We ran LAK on r²SCAN geometries on a Zn atom (bonded to 4 O; 3.90 Å from the defect) at interstitial H (charge -1; as H on metal; nearest metals Zn at 1.7 Å, Zn at 1.7 Å, Ga at 2.9 Å, Zn at 3.2 Å and Zn at 3.2 Å) in gallium zinc oxide (amorphous, 1 Ga per 5 Zn) (remark: such values missed their lab check; a learned potential made the glass; usually not the lowest form at this charge) and found that its ⁶⁷Zn NMR quadrupolar coupling parameter C_Q is -15.0 MHz.
When a Zn atom (bonded to 4 O; 2.59 Å from the defect) at interstitial H (charge +1; as a hydroxyl; nearest metals Zn at 2.4 Å, Zn at 2.5 Å, Zn at 2.6 Å, Zn at 3.2 Å and Zn at 3.2 Å) in gallium zinc oxide (amorphous, 1 Ga per 2 Zn) is calculated with HSE06 on r²SCAN geometries (remark: such values missed their lab check; a learned potential made the glass), the ⁶⁷Zn NMR quadrupolar coupling parameter C_Q is 24.6 MHz.
When a Zn atom (bonded to 4 O; 3.71 Å from the defect) at an O vacancy (charge +2; the missing O was bonded to 1 In and 3 Zn; nearest metals Zn at 2.2 Å, Zn at 2.2 Å, In at 2.6 Å, Zn at 2.6 Å and Zn at 3.5 Å) in indium zinc oxide (amorphous, 1 In per 3 Zn) is calculated with LAK on r²SCAN geometries (remark: such values missed their lab check; a learned potential made the glass), the ⁶⁷Zn NMR quadrupolar coupling parameter C_Q is 26.5 MHz.
We ran HSE06 on r²SCAN geometries on a Zn atom (bonded to 4 O; to 3 O without the defect; 3.67 Å from the defect) at an O vacancy (charge 0; the missing O was bonded to 2 Ga and 1 Zn; nearest metals Ga at 1.5 Å, Ga at 1.7 Å, Ga at 3.5 Å, Ga at 3.6 Å and Zn at 3.6 Å) in gallium zinc oxide (amorphous, 1 Ga per 1 Zn) (remark: such values missed their lab check; a learned potential made the glass; includes a lasting rearrangement of the glass) and found that its ⁶⁷Zn NMR quadrupolar coupling parameter C_Q is -26.0 MHz.